DFT results

Crystal  Symmetry  System  Method  Result
orthorhombic AlB3N4  Imm2, No. 44  P = 2 GPa  PBE+D3(BJ)  conduction-band effective mass 0.55 mₑ
Ge2PBr  -  free-standing 2D crystal, ε_biax = +2% in plane  HSEsol  calculated bandgap 1.54 eV